At the MACE-MPA-0 (machine-learned potential) level, trigonal Mg2PbZnS4 in No. 156 shows a lowest optical-branch frequency at the BZ center (negative for an imaginary mode) of 13.85 cm^-1.
At the MACE-MPA-0 (machine-learned potential) level, monoclinic Eu2Pd2Ag in No. 15 shows a lowest optical-branch frequency at the BZ center (negative for an imaginary mode) of 56.10 cm^-1.
At the MACE-MPA-0 (machine-learned potential) level, hexagonal Bi2GeN in No. 194 shows a lowest optical-branch frequency at the BZ center (negative for an imaginary mode) of -244.3 cm^-1.
According to DFT-PBEsol, tetragonal MnRu5Ga4 in No. 123 has a lowest optical-branch frequency at the BZ center (negative for an imaginary mode) of 74.96 cm^-1.